formula  symmetry  case  functional  DOS within ~0.4 eV of EF [states/eV per atom]  E_strained − E_unstrained [meV atom⁻¹]  shear component of the stress tensor [GPa]
Pt4S3Se3Te2  Cm  +1.8% shear strain between [100] and [010]  r2SCAN+D3(BJ)  0.283  0.961  0.829